Computed values

According to LAK on r²SCAN geometries, a Zn atom (bonded to 4 O; 3.61 Å from the defect) at interstitial H (charge -1; as H on metal; nearest metals Ga at 1.6 Å, Ga at 2.0 Å, In at 2.6 Å, Zn at 3.5 Å and Zn at 3.5 Å) in amorphous phase of InGaZnO₄ (270 K/ps quench) (remark: such values missed their lab check; a learned potential made the glass; usually not the lowest form at this charge) has a ⁶⁷Zn C_Q of 14.4 MHz.